DFT results

When O6 Se2 Ti1 in P2₁/c, No. 14 ((100) biaxial strain, ε_∥ = +3%, ε_⊥ = 0) is calculated with SevenNet-0 (machine-learned potential), the lowest optical phonon at the zone centre (negative if imaginary) is 41.02 cm⁻¹.

We ran rVV10 on PbSi4C3Ge2 in P3m1 and found that its calculated band gap is 0.00 eV.

We ran GGA-PBEsol on GaAlS₃ (gallium aluminum sulfide) in Cm, No. 8 and found that its density is 3.413 g/cm³, its mean distance to the nearest neighbour is 2.294 Å, its lattice constant a is 15.29 Å, its lattice constant b is 3.612 Å, its lattice constant c is 6.977 Å and its β of the conventional cell is 103.0 °.

When NiPbC (nickel lead carbide) in F-43m, No. 216 is calculated with MACE-MPA-0 (machine-learned potential) (remark: without LO-TO splitting), the highest zone-center phonon frequency is 192 cm⁻¹.

We ran rev-vdW-DF2 on SnReTe₄ (tin rhenium telluride) in P-6m2, No. 187 and found that its density is 7.965 g/cm³, its mean distance to the nearest neighbour is 2.905 Å, its lattice constant a is 3.689 Å, its lattice constant c is 14.43 Å and its mean distance from the Sn site to its 6 nearest neighbours is 3.097 Å.

We ran rev-vdW-DF2 on Hf1 S1 Se1 in P3m1, No. 156 and found that its elastic constant C33 is 42.25 GPa and its elastic constant C44 is 11.88 GPa.

When ZrTi₃Si₄ (zirconium titanium silicide) in Pm, No. 6 is calculated with GGA-PBEsol, the volume is 15.3 Å³ per atom.

When Al3 As4 B1 in Amm2, No. 38 is calculated with PET-OMat-S+D3(BJ) (machine-learned potential), the formation energy is -0.17 eV per atom.

When NbW3 in P4/mmm is calculated with BLYP, the density of states within about 0.2 eV of the Fermi level is 0.397 states/eV per atom and the mean Fermi velocity is 8.129 10⁵ m/s.

We ran WC on In2GaP3 in Cm (Cm order) (remark: doubtful: it includes the strain energy of another functional's geometry) and found that its formation energy is -0.25 eV per atom.

When Cs₂SnCoO₃ (cesium tin cobalt oxide) in Pnma, No. 62 is calculated with PBE+U, the largest spin moment on one atom is 2.580 μB.

When Ge1 Ni1 Si1 in F-43m, No. 216 is calculated with GGA-PBE, the volume is 14.8 Å³ per atom.